DFT results

A C atom (in C4H12N2Si; bonded to 3 H and N; C-N 1.50 Å) of reacted SiH(NMe2)3 (split into C4H12N2Si (on Ga and O), H (on Ga) and C2H6N (on Ga)) on bare (010)-oriented β-Ga2O3 surface (coverage 0.73 × 10¹⁴ cm⁻²) was studied in r2SCAN+rVV10 (remark: the surface is metastable, as it has a lower form; other products may be lower), where its carbon–hydrogen bond length equals 1.09 angstrom and its vertical distance above the highest heavy atom of the adsorbate-free surface equals 2.2 angstrom.